DFT results

Crystal & Space group & Case & Theory & Remark & Result \\
\hline
Ge–H bond of the SiGe model cluster GeH(SiH$_{3}$)$_{2}$–H oxidized by aqueous H$_{2}$O$_{2}$ in the presence of F⁻ & - & 3 further explicit waters, etchant at 1 mol/L, its parts already together, one-step oxidation & ωB97M-V/SMD//B3LYP-D4 & this method missed its lab check; B3LYP-D4 and ωB97M-V disagree, so the saddle may be misplaced; probably too high, as this functional overestimates saddles with a long O-O bond; ωB97M-V's barriers for Ge and SiGe are far above those from measured etch rates & largest free energy barrier at 25 °C measured from the reactants or any preceding minimum 162.2 kJ mol⁻¹; common logarithm of the transition-state theory (TST) rate per bond per second with 1 molar pre-associated etchant at 25 °C -15.6 \\
NV & P$\bar{6}$m2, No. 187 & Cl diffusing interstitially, at rest Cl takes a site of N and pushes that atom out, in the slowest direction, within the (001) plane & RPBE + harmonic transition-state theory on rescaled r²SCAN geometries and vibrations & not checked against measurements; the lowest interstitial has a host atom off its site, which may take a high barrier to reach; in the undisturbed crystal it would dissolve less, bind to vacancies much more strongly and perhaps move faster; the small cell strains the interstitial, raising its energy; the small cell strains the saddle, raising its energy; one saddle of the network is mostly a move of host atoms, with an assumed prefactor; a lower path may have been missed; most of the impurity would be trapped at vacancies, so a measured diffusivity would be lower & log10 of the diffusion coefficient in m²/s at 100 °C -72.0; log10 of the diffusion coefficient in m²/s at 400 °C -42.8; log10 of the diffusion coefficient in m²/s at 800 °C -29.3; diffusion activation energy Q (from the slope of the Arrhenius plot at 400 °C) 4.84 eV; log10 of the diffusion pre-exponential factor D$_{0}$ (m²/s) at 400 °C -6.6 \\